Task: estimate the r2SCAN+rVV10 with HSE06 band edges result for rhombohedral InSe (0001) covered by L12 TmIn3 (111) (remark: this method failed a lab check: a barrier's change between two metals on one substrate; 4f levels left out).
Answer: Schottky barrier to the conduction band -0.163 eV and Schottky barrier to the valence band 1.29 eV

Task: estimate the r2SCAN+rVV10 result for orthorhombic RuSb2 (101)/cubic BaSnO3 (100).
Answer: interfacial work of separation 1.29 J m-2, d_min (film–substrate) 2.07 Å and interface dipole 0.735 eV

Task: estimate the r2SCAN with HSE06 band edges result for a Zr/amorphous SiO2 gate stack (remark: a learned potential made the glass; doubtful).
Answer: Schottky barrier to the valence band 5.54 eV

Task: estimate the r2SCAN+rVV10 result for orthorhombic PtO2 (100)/orthorhombic YCrO3 (001), lattice match 2.
Answer: interfacial work of separation 3.47 J m-2, d_min (film–substrate) 1.99 Å and interface dipole 2.64 eV